First-principles data

r2SCAN meta-GGA gives VCrC (space group P3m1) a V/N of 10.3 Å3/atom.
r2SCAN+rVV10 predicts that potassium neodymium erbium telluride (K2NdErTe4) (space group No. 10) has a V/N of 35.6 Å3/atom.
r2SCAN meta-GGA predicts that FrClO4 (space group Pnma) has a V/N of 20.5 Å3/atom.
r2SCAN meta-GGA gives CaNiSn3 intermetallic (space group No. 65) a V/N of 23.9 Å3/atom.